Q: What does HSE06 ΔSCF on r2SCAN+rVV10 geometries give for an N atom (in C4H13HfN2O; bonded to 2 C and Hf, and to Hf of the surface) of the adsorbed product of the step O-Hf(NMe2)3* + H2O → O-Hf(NMe2)2(OH)* + HNMe2 (earlier: Hf(NMe2)4 binds at O-H and loses NMe2 as HNMe2) on amorphous HfO$_{2}$ with 6.7 OH groups/nm² (coverage 0.84 per nm²) (remark: its lab check passed, but had no case like this; one small patch, and a learned potential made the glass; the product may have lower forms)?
A: The E$_{B}$(N 1s) (adsorbate-free surface E$_{vac}$ = 0, calibrated to one experimental line) is 402.62 eV.

Task: estimate the r2SCAN-D4/SMD//B3LYP-D4 result for the aqueous cleavage of the Ta-O bond of TaO(OH)2-OTaO(OH)2 (a cluster model of Ta2O5) by water (no further explicit waters, etchant at 1 mol/L, hydrolysis) (remark: this method missed its lab check; the change with temperature is unreliable; the metal has fewer neighbors than in many solids, so may react far more easily than its film; the metal may hold too few waters; ωB97M-V's barriers on metals are below measured ones; forms with a further bridge, which can be much lower, were left out).
Answer: log10 of the pseudo-first-order Eyring rate constant per bond in s⁻¹ at 80 °C in pure water 5.9 and log10 of the pseudo-first-order Eyring rate constant per bond in s⁻¹ at 160 °C in pure water 7.1

Q: What does r2SCAN on HSE06 geometries give for a pair made of antisite silicon on the nitrogen sublattice and an oxygen substitutional on nitrogen (SiN–ON) in beta-silicon nitride (P6$_{3}$/m, No. 176) (charge -1, spin 1/2, on the N site with 3 Si at a mean 1.74 Å and the N site with 3 Si at a mean 1.74 Å, about C1 symmetry, nucleus: N with 3 Si at 1.65 to 1.75 Å, 1.75 Å from the atom with the most spin)?
A: The ¹⁴N quadrupole coupling constant e²qQ/h is -1.91 MHz and the net spin within the atom's Voronoi cell is 0.038 electrons.

Task: estimate the PBE0-D3(BJ) on r2SCAN+rVV10 geometries result for the reaction Hf-N + HCl → Hf-Cl + H-N of one molecule with one Hf-N bond in a-Hf$_{2}$Si$_{2}$O$_{5}$N$_{2}$ (at one 2.06 Å bond picked for a low product, with the attacked Hf bonded to 5 O and 1 N, and the leaving N to 1 Si and 2 Hf at angles of 100° and 120° to the bond) (remark: the same calculation in r2SCAN+rVV10 missed its lab check on reaction energies; a learned potential made the glass; other bonds change too; the search is unsure in glasses with a metal; the molecule falls apart with no barrier; the attacked bond doesn't fully break; counted from a lower form of the glass).
Answer: reaction energy relative to the gas-phase molecule and the pristine glass (negative = exothermic) -1.64 eV

Task: estimate the r2SCAN+rVV10 result for the reaction Mg (adatom) + In (top layer) → Mg (top layer) + In (adatom) (incorporation of an adatom) on InP(110) clean surface (1.47 nm² cell) (remark: not checked against measurements).
Answer: incorporation energy E$_{inc}$, negative for favourable incorporation -0.72 eV

Q: What does r2SCAN-D4//ωB97X-D3(BJ) give for the gas-phase reaction Ru(dmpd)2 + Si(OH)(NH2)3 → Ru(OSi(NH2)3)(dmpd) + Hdmpd (second reactant: a molecular model of a silanol on nitride; surface modeled: silicon nitride; Hdmpd: 2,4-dimethyl-1,3-pentadiene, dmpd: 2,4-dimethylpentadienyl) (remark: not checked against measurements; the new group bends back onto the metal, which a surface may not allow)?
A: The heat of reaction ΔH at 298 K is 81.2 kJ/mol.

Q: What does r2SCAN+rVV10 with HSE06 band edges + a hydrogenic model with r2SCAN's band mass give for a lithium substitutional on lead (LiPb) in rock-salt lead(II) selenide (Fm$\bar{3}$m, No. 225) (remark: spin-orbit coupling matters here, and is left out; this method missed its lab check)?
A: The acceptor ionization energy (0/-) is 0.00 eV and the acceptor level (0/-) below E$_{c}$ is 0.72 eV.

Task: estimate the LDA result for TiO$_{2}$ in the rutile structure with Ti partially replaced by Bi and Ta (1 and 1, respectively, in 16 formula units) (lowest arrangement found, stress-free, space group C2, the ideal rutile cell's axes a ≤ b) (remark: the same calculation in r2SCAN+rVV10 missed its lab check; the rutile cell can't hold a distortion that may lower it; functionals disagree on how polar it is; the cell is polar, so this may be a frozen ferroelectric's response; undoped rutile TiO2 comes out much too soft).
Answer: frequency of the a-polarised soft phonon 28 cm^-1, polar soft-mode frequency ω$_{SM}$ along b 28 cm^-1, soft TO mode frequency for E ∥ c 48 cm^-1, proportion of the ionic dielectric response along a arising from the soft phonon 0.13, Δε$_{soft}$/ε$_{ion}$ along b 0.13 and proportion of the ionic dielectric response along c arising from the soft phonon 0.50

Q: What does r2SCAN on r2SCAN+rVV10 geometries give for the reaction Ti-O + HCl → Ti-Cl + H-O of one molecule with one Ti-O bond in a-TiO$_{2}$ (at one 2.02 Å bond picked as typical, with the attacked Ti bonded to 6 O, and the leaving O to 3 Ti at angles of 101° and 138° to the bond) (remark: the same calculation in r2SCAN+rVV10 missed its lab check on reaction energies; a learned potential made the glass; other bonds change too; the search is unsure in glasses with a metal; the molecule splits at another bond first; the attacked bond doesn't fully break)?
A: The reaction energy relative to the gas-phase molecule and the pristine glass (negative = exothermic) is 1.45 eV.

Task: estimate the HSE06 on r2SCAN geometries result for an O atom (bonded to 2 Ga and 1 Zn; 1.75 Å from the defect) at interstitial H (charge +1; as a hydroxyl; nearest metals Ga at 2.4 Å, Zn at 2.4 Å, Ga at 2.7 Å, Ga at 2.7 Å and Zn at 2.9 Å) in a-GaZnO (Ga:Zn = 1:1) (remark: such values missed their lab check; a learned potential made the glass; includes a lasting rearrangement of the glass).
Answer: electric quadrupole coupling constant C_Q of the O-17 nucleus -4.29 MHz

Q: What does HSE06 give for Fe on Ga's site next to Li on Ga's site in wurtzite GaN (P63mc) (charge -1, spin 3, about Cs symmetry, nucleus: Ga with 4 N at 1.93 to 1.95 Å, 3.19 Å from the atom with the most spin, mean of 2 alike) (remark: a state with opposed spins is lower; not HSE06's ground state)?
A: The nuclear quadrupole coupling constant (NQCC) of gallium-69 is 13.6 MHz, the electric field gradient asymmetry parameter is 0.18, the net spin within the atom's Voronoi cell is 0.002 electrons, the atomic s spin population ρ$_{s}$ (PAW sphere) is -0.004 electrons, the net p-electron spin within the atom's projector augmented-wave sphere is -0.006 electrons and the d-orbital spin population in the atom's PAW sphere is 0.012 electrons.

Task: estimate the LAK on r2SCAN geometries result for an O atom (bonded to 4 In; 3.94 Å from the defect) at an O vacancy holding one H (charge +1; as H on metal; the missing O was bonded to 3 In; nearest metals In at 2.1 Å, In at 2.3 Å, In at 2.5 Å, In at 3.1 Å and In at 3.2 Å) in amorphous InGaZnO_x (In/Ga/Zn molar ratio 4/1/1) (remark: such values missed their lab check; a learned potential made the glass).
Answer: electric quadrupole coupling constant C_Q of the O-17 nucleus -1.96 MHz

Task: estimate the rev-vdW-DF2 result for H loss from N(CH$_{3}$)$_{2}$* to give CH$_{3}$NCH$_{2}$* and H* on the Al-terminated (110) facet of Al$_{3}$Ta already carrying 17.2 Al adatoms per nm² (1.4 nm² cell) (remark: this method missed its lab check on clean surfaces' barriers; the barrier may be too high, as the path starts above the reactants' lowest state; the saddle has no imaginary mode on a rigid slab).
Answer: E$_{TS}$ − E$_{IS}$, with the adsorbed reactant as initial state 1.78 eV and ΔE$_{a}$,app (covered − clean), with gas-phase reference states 0.43 eV

Task: estimate the rev-vdW-DF2 result for a 3-atom Fe cluster on bare InP(110) (lowest form found, including any reaction with the surface) (remark: the same calculation in r2SCAN+rVV10 missed its lab check; an atom lies within the surface; it reacts with the surface, and a lower structure may well be missing).
Answer: island binding energy per atom with respect to well-separated adatoms (> 0 if bound) 0.35 eV, ΔE per atom relative to bulk metal 0.79 eV and average energy per atom needed to remove all atoms of the cluster from the surface to vacuum as free atoms 4.24 eV

Q: What does r2SCAN on HSE06 geometries give for Sc on La's site in hexagonal La2O3 (P-3m1) (charge -1, spin 1/2, about Cs symmetry, nucleus: Sc with 4 O at 2.00 to 2.02 Å, part of the defect, 3.52 Å from the atom with the most spin) (remark: not checked against measurements; the cell is far too small for this state)?
A: The nuclear quadrupole coupling constant of ⁴⁵Sc is -33.0 MHz.

Q: What does rev-vdW-DF2 give for the band of the skeletal bend at C bonded to Co, Ir and O (mixed with the skeletal bend at Co bonded to six C and three Ir; skeletal bend at Ir bonded to C, Co and 9 Ir; the 2nd highest in wavenumber of 3 such; one mode per cell) at the reacting site after the step CoCp(CO)2 → Co(C5H5)(CO)* + CO* on bare Ir(111) (1.0 nm² cell) (remark: not checked against measurements; the product may have lower forms)?
A: The infrared intensity I$_{⊥}$ (per cell, field perpendicular to the surface plane) is 0.0 km/mol.